Computed values

Task: estimate the PET-OMat-S (machine-learned potential) result for Hf3Nb3Sn2 (R-3, No. 148) (2/2 SL).
Answer: VRH shear modulus G 32.83 GPa, Young's modulus (Voigt–Reuss–Hill average) 89.92 GPa, VRH Poisson's ratio 0.369, longitudinal wave speed c_L in a polycrystal 3.842 km s⁻¹, aggregate shear-wave velocity V_S 1.750 km s⁻¹ and θ_D from the mean sound velocity 215.1 K

Q: What does r2SCAN give for TaNbB4 (P6/mmm, No. 191) (2/2 SL)?
A: The crystal density is 9.566 g cm⁻³, the average nearest-neighbor distance ⟨d_NN⟩ is 2.003 Å, the a-axis lattice constant is 3.093 Å, the lattice constant c is 13.29 Å, the mean nearest-neighbour (NN) distance of tantalum for a coordination number of 12 is 2.431 Å and the mean nearest-neighbour (NN) distance of niobium for a coordination number of 12 is 2.447 Å.

Task: estimate the HSE06 result for YInCO (P63mc, No. 186).
Answer: ΔE_f -1.25 eV per atom

Task: estimate the PBEsol result for Pt2SnGeO2 (Pc, No. 7) (2/2 SL).
Answer: cell volume per atom 14.8 Å^3/atom

Task: estimate the r2SCAN result for BaSrMgZnSi2 (Pm, No. 6) (2/2 SL).
Answer: ΔE_f -0.43 eV per atom

Task: estimate the r2SCAN result for SiGe (P21, No. 4) (4/4 SL).
Answer: cell volume per atom 19.5 Å^3/atom

Task: estimate the HSE06 result for NbS (P-6m2, No. 187) (remark: doubtful: it includes the strain energy of another functional's geometry).
Answer: ΔE_f -1.05 eV per atom

Task: estimate the HSE06+D3 result for a sheet of Te2Se (bilayer, 0° twist, Te atop Te).
Answer: a-axis lattice constant 4.040 Å and average nearest-neighbor distance ⟨d_NN⟩ 2.865 Å